{"formula": "monoclinic InSe", "xc": "LDA", "remark": "doubtful: it includes the strain energy of another functional's geometry", "total-energy difference E − E_R3m [meV per atom]": 11.14}